Calculations on a neutral silicon monovacancy (V_Si) (site 1 of 3) in SnSi2Ge3 (space group No. 8) (pure-element reservoirs, 36-atom supercell) with r2SCAN (remark: doubtful) yield an energy of formation of 2.10 eV.
With LDA, we obtain for a neutral gallium monovacancy (V_Ga) in beta-gallium monosulfide (32-atom supercell, Ga-rich conditions) (remark: doubtful: it includes the strain energy of another functional's geometry) an energy of formation of 3.62 eV.